DFT results

r²SCAN predicts that Li₂HOI(001) surface (Pnma, No. 62) (slab thickness = 9.7 Å) has a surface energy of 0.24 J/m2. GGA-PBEsol predicts that Ti₄NbRu₅(101) surface (P4/m, No. 83) (slab thickness = 8.4 Å) has a surface energy of 3.06 J/m2. GGA-PBE predicts that Heusler LiAg₂Sn(110) surface (slab thickness = 9.3 Å) (remark: doubtful: it includes the strain energy of another functional's geometry) has a surface energy of 0.56 J/m2. MACE-MPA-0 (machine-learned potential) predicts that ordered Ta₀.₅Nb₀.₅C(112̄0) surface (R3̄m, No. 166) (slab thickness = 6.3 Å) has a surface energy of 2.65 J/m2. GGA-PBEsol gives the (101) surface of CuAl2-type CrSb2 (I4/mcm) (4.2 Å film) a surface energy of 0.68 J/m2. SevenNet-l3i5 (machine-learned potential) predicts that the (001) surface of B20 NiSi (P213) (6.8 Å film) has a surface energy of 0.79 J/m2. r²SCAN gives PdNiSi₂(001) surface (P2₁/m, No. 11) (slab thickness = 11.8 Å) a surface energy of 1.81 J/m2. GGA-PBEsol predicts that InCu₂Sb(112̄0) surface (P6̄m2, No. 187) (slab thickness = 12.6 Å) (remark: doubtful: it includes the strain energy of another functional's geometry) has a surface energy of 0.92 J/m2.